When an isolated In atom on suspended defect-free graphene, strained 6% biaxially in tension (where it lands) is calculated with r²SCAN+rVV10 (remark: the spin state depends on the k-mesh), the m_Hirshfeld(In) is 0.00 μB and the total magnetic moment is 0.0 μB.